Crystal & Symmetry & Functional & Frequency of the highest phonon mode [1/cm] & Average phonon wavenumber [1/cm] & Debye temperature Θ_D based on the mean phonon frequency ⟨ω⟩ [K] & Largest phonon DOS gap [1/cm] & Zero-point energy [meV atom⁻¹] & Gravimetric heat capacity at constant volume (298 K) [kJ/(kg K)] \\
\hline
Sr5O(PO4)3 & P6_3/m & r2SCAN & 1099 & 411 & 788 & 342 & 76.4 & 0.509 \\